Calculated properties

Crystal, System, Functional, Partial charge of the reacting W atom at the transition state from Bader analysis [e], Partial charge of the reacting C atom at the transition state from Bader analysis [e], Partial charge of the reacting N atom at the transition state from Bader analysis [e]
"W (110), bare", "reaction C4H10N* → C4H9* + HN* at a full inhibitor layer of butylamine (bound by BuNH2 → C4H10N* + ½ H2; 6.1 per nm²), slab cell with a surface area of 1.48 nm²", r2SCAN+rVV10, 0.30, -0.06, -1.28